{"compound": "Fe₅Hf₆Rh", "space_group": "C2/m, no. 12", "system": "Ta at the Hf position (next to 6 Fe, 6 Hf and 2 Rh), 1 in 12", "method": "MACE-MPA-0 (machine-learned potential)", "substitution energy [eV]": 0.57}
{"compound": "Ni₂Si₂Zr", "space_group": "I4/mmm, no. 139", "system": "Mn at the Ni position, 1 in 10", "method": "mBEEF", "remark": "doubtful: it includes the strain energy of another functional's geometry", "substitution energy [eV]": 1.09}
{"compound": "chalcopyrite silver aluminum sulfide", "system": "vanadium at the Al position, 1 in 8", "method": "PET-OMat-S (machine-learned potential)", "substitution energy [eV]": 1.35}
{"compound": "C₃GeSi₃Sn", "space_group": "C2, no. 5", "system": "N at the C position (site 4 of 4), 1 in 12", "method": "HSE", "substitution energy [eV]": 0.13}
{"compound": "HfSTe₇Zr₃", "space_group": "P3m1, no. 156", "system": "Lu at the Hf position, 1 in 4", "method": "r2SCAN+D3(BJ)", "substitution energy [eV]": -0.66}
{"compound": "WC-type ruthenium monoboride", "system": "Co at the Ru position, 1 in 18", "method": "r2SCAN+rVV10", "substitution energy [eV]": 1.11}
{"compound": "CHfZr", "space_group": "P3m1, no. 156", "system": "O at the C position, 1 in 9", "method": "MACE-MPA-0 (machine-learned potential)", "substitution energy [eV]": -3.54}
{"compound": "theta-tantalum nitride", "space_group": "P6̄m2, no. 187", "system": "Y at the Ta position, 1 in 18", "method": "PET-MAD-S 1.6 (machine-learned potential)", "substitution energy [eV]": -0.21}
{"compound": "Cd₂CsP₂Rb", "space_group": "P3̄m1, no. 164", "system": "Sb at the P position, 1 in 8", "method": "r2SCAN+rVV10", "substitution energy [eV]": 0.09}
{"compound": "MgO₂Zn", "space_group": "I4̄2d, no. 122", "system": "Ga at the Zn position, under +0.75% of biaxial strain in the (001) plane, 1 in 8", "method": "GGA-PBEsol", "substitution energy [eV]": 0.08}
{"compound": "Ga₃N₈Sc₅", "space_group": "P2/m, no. 10", "system": "In at the Ga position (site 2 of 2), 1 in 6", "method": "GGA-PBEsol", "substitution energy [eV]": 0.91}
{"compound": "Y8AuGe5", "space_group": "I-4", "system": "Ga substituting for Ge (site 1 of 2), 1 in 10", "method": "rev-vdW-DF2", "remark": "doubtful: it includes the strain energy of another functional's geometry", "substitution energy [eV]": 1.07}